Calculations on HgCd4Cl8 in C2/m, no. 12 with r2SCAN+rVV10 yield a b-axis electron effective mass of 0.48 mₑ, an effective electron mass at 12° to the ab-plane normal of 0.95 mₑ and an electron effective mass along a direction 12° from [100] of 1.9 mₑ.
With r2SCAN meta-GGA, we obtain for CaGd2O4 in Cmcm, no. 63 an electron m* (∥ a) of 0.55 mₑ, a b-axis electron effective mass of 0.94 mₑ and an electron effective mass along c of 1.9 mₑ.
With r2SCAN meta-GGA, we obtain for K3(B12H12)Br in R-3m, no. 166 an in-plane (ab) electron effective mass of 0.43 mₑ and an electron effective mass along c of 0.50 mₑ.
Calculations on Pu2Cl2F3 in C2/m, no. 12 with r2SCAN meta-GGA yield an electron m* at 4° relative to the c axis of 11 mₑ.
Calculations on C8H10N2O2 in P21, no. 4 with r2SCAN+rVV10 yield an electron m* (∥ a) of 3.0 mₑ and a b-axis electron effective mass of 18 mₑ.
Calculations on Rb3Ce2HoS6 in C2/m, no. 12 with r2SCAN+rVV10 yield an effective electron mass at 4° to the ab-plane normal of 0.98 mₑ and a conduction-band effective mass normal to that direction of 1.2 mₑ.
With r2SCAN+U+rVV10, we obtain for KCo2PdCl8 in P-1 an effective electron mass at 9° to the [110] direction of 5.3 mₑ and an effective electron mass at 8° to the [1−10] direction of 9.9 mₑ.
Calculations on NiSn2F6 in C2/c, no. 15 with r2SCAN+U yield an electron m* at 20° relative to the c axis of 1.3 mₑ, a b-axis electron effective mass of 1.4 mₑ and an effective electron mass at 3° to the [101] direction of 2.9 mₑ.